Simulation summary

Compound & Symmetry & System & Functional & Remark & Net spin moment of the cell [μB] & Largest spin moment on one atom [μB] \\
\hline
Ga$_{4}$TeS$_{3}$ & P3m1, trigonal & neutral gallium vacancy (V$_\text{Ga}$) (site 1 of 4), supercell of 32 atoms & BEEF-vdW & doubtful: the moment doesn't fit the electron count, so bands are partly filled on this k-mesh & 0.746 & 0.048 \\
GeBi$_{2}$Te$_{4}$ & R$\bar{3}$m, rhombohedral & tantalum replacing germanium (Ta$_\text{Ge}$), 1 of 4 replaced & DFT-r2SCAN & - & 3 & 1.739 \\
Cs$_{2}$CO$_{3}$ & P2$_{1}$/c, monoclinic & nitrogen replacing oxygen (N$_\text{O}$) (site 1 of 3), 1 of 12 replaced & DFT-PBEsol & - & 1 & 0.404 \\
rhombohedral PbCsF$_{3}$ & - & neutral fluorine vacancy (V$_\text{F}$), supercell of 30 atoms & DFT-r2SCAN & - & 1 & 0.241 \\
TlLaI & - & neutral lanthanum vacancy (V$_\text{La}$) in a sheet, supercell of 24 atoms & r²SCAN+D3(BJ)-ATM & doubtful & 1 & 0.121 \\
Mo2SSe3 & Pmm2 & Fe substituting for Mo (site 3 of 4), 1 in 8 & rVV10 & - & 2 & 1.938 \\
Na2CdSTe & P3m1 & N substituting for S, 25% N & PBEsol+D3 & - & 1 & 0.818 \\
ScNaRb$_{2}$Br$_{6}$ & I4/m, tetragonal & sulfur replacing bromine (S$_\text{Br}$) (2-fold site), 1 of 30 replaced & DFT-PBEsol & - & 1 & 0.554 \\
stannite ZnCu$_{2}$GeSe$_{4}$ & I$\bar{4}$2m, tetragonal & chromium replacing germanium (Cr$_\text{Ge}$), 1 of 4 replaced & DFT-PBEsol & - & 1.991 & 2.269 \\
FrY2F7 & Cmmm & O substituting for F (site 2 of 3), 1 in 21 & DFT-PBEsol & - & 1 & 0.863 \\
cubic spinel Rh$_{2}$CuO$_{4}$ & - & sulfur replacing oxygen (S$_\text{O}$), 1 of 16 replaced & N12 & - & 2.482 & 0.201 \\
AlGa$_{3}$N$_{3}$P & Pm, monoclinic & zinc replacing gallium (Zn$_\text{Ga}$) (site 1 of 3), 1 of 12 replaced & MS-B86bl & doubtful & 0.259 & 0.031 \\
Mn$_{3}$Cr$_{3}$O$_{8}$ & C2/m, monoclinic & neutral chromium vacancy (V$_\text{Cr}$) (site 2 of 2), supercell of 28 atoms & DFT-r2SCAN & not the ground state & 40 & 4.072 \\
Sc3Al3N2O6 & C2/m & Mn substituting for Sc (4-fold site), 1 in 6 & DFT-PBEsol & - & 4 & 3.183 \\
akimotoite (MgSiO$_{3}$) & - & carbon replacing oxygen (C$_\text{O}$), 1 of 42 replaced & AM05 & - & 1.999 & 0.753 \\
MnAs$_{2}$F$_{12}$ & - & neutral fluorine vacancy (V$_\text{F}$) (site 2 of 6) in a sheet, supercell of 45 atoms & LDA+U & - & 14 & 4.547 \\
Ta3NbO10 & Cm & N substituting for O (site 8 of 8), 10% N & DFT-PBEsol & - & 1 & 0.239 \\
BiMgRbCl$_{6}$ & P312, trigonal & neutral interstitial chlorine (Cl$_\text{i}$), supercell of 27 atoms & DFT-PBEsol & - & 1 & 0.413 \\
SnRhCuSe$_{4}$ & Imma, orthorhombic & titanium replacing rhodium (Ti$_\text{Rh}$), 1 of 4 replaced & DFT-r2SCAN & doubtful: the moment doesn't fit the electron count, so bands are partly filled on this k-mesh & 0.888 & 0.682 \\
Cs$_{2}$SCl$_{4}$Br$_{2}$ & I4/mmm, tetragonal & selenium replacing bromine (Se$_\text{Br}$), 1 of 8 replaced & N12 & - & 1.001 & 0.439 \\
VMgO$_{3}$ & Cmcm, orthorhombic & molybdenum replacing vanadium (Mo$_\text{V}$), 1 of 6 replaced & DFT (LDA) & - & 5 & 1.113 \\
LiNbO3-type TiZnO$_{3}$ & R3c, rhombohedral & tantalum replacing zinc (Ta$_\text{Zn}$), 1 of 8 replaced & DFT-PBEsol & - & 3.001 & 0.378 \\
tetragonal WO$_{3}$ & P4/ncc, tetragonal & platinum replacing tungsten (Pt$_\text{W}$), 1 of 8 replaced & WC & - & 2 & 0.761 \\
BiGaMg$_{2}$O$_{6}$ & R3, rhombohedral & neutral gallium vacancy (V$_\text{Ga}$), supercell of 40 atoms & DFT-PBEsol & - & 2.998 & 0.471 \\